Simulation summary

| Compound | Space group | Case | Method | Result | measured |
|---|---|---|---|---|---|
| Y4O5 | P2, monoclinic | - | r2SCAN+rVV10 | heat of formation -3.58 eV per atom | - |
| Pt2CuGa | I4/mmm | - | r²SCAN | computed band-gap energy 0.00 eV | - |
| Ca(VO)2(PO4)2 | Fdd2 | - | r2SCAN+U | theoretical density 3.63 g/cm^3; energy above the lowest-energy combination of other phases -20 meV/atom | - |
| rhodochrosite (manganese carbonate) | - | - | r2SCAN+U | theoretical density 3.69 g/cm^3; energy above the lowest-energy combination of other phases -161 meV/atom | density = 3.633 g/cm³ (rhodochrosite, 294.3 K) |
| La3YO6 | R-3, rhombohedral | - | derived from the RPA on the volume (on r2SCAN's orbitals) | ρ_RPA 5.72 g/cm^3 | - |
| V4Pd | I4/m, tetragonal | - | r2SCAN+rVV10 | shear elastic modulus 73 GPa; Young's modulus 197 GPa | - |
| GeSb2O7 | Pnma | - | r2SCAN+rVV10 | heat of formation -1.57 eV per atom | - |
| RhBi2 | P-1, triclinic | - | r2SCAN+DMFT at 600 K with a fixed double counting | magnetic-ion character at the poorer band edge in DMFT, set to 0 if gapless or if a wide band determines the gap 0.00 % | - |
| KMgMnF6 | Cccm, orthorhombic | - | r2SCAN+U | cell volume per atom 13.7 Å³ per atom | - |
| V4Pd21 | I4/m, tetragonal | double counting: fixed, bands: r2scan, kelvin: 600 | r2SCAN+DMFT at 600 K with a fixed double counting | magnetic-ion character at the poorer band edge in DMFT, set to 0 if gapless or if a wide band determines the gap 0.00 % | - |
| NiTaN2 | R-3m | - | r²SCAN | heat of formation -0.57 eV per atom | - |
| CoAl3O6 | R32, rhombohedral | - | r²SCAN | shear elastic modulus 166 GPa; Young's modulus 411 GPa | - |
| Cr7Ge | Pm-3 | - | r²SCAN | cell volume per atom 13.2 Å³ per atom | - |
| Sc2WCoOs4B2 | P4/mbm | no spin | r²SCAN | theoretical density 14.10 g/cm^3; E_coh per atom 7.05 eV per atom; D(EF) 0.479 per eV per atom | - |
| CdIn2P2Te | Imm2, orthorhombic | - | r2SCAN+rVV10 | cell volume per atom 28.2 Å³ per atom | - |
| FeScTiO5 | P21/c | - | r2SCAN+U | net magnetization 0.00 μB per atom | - |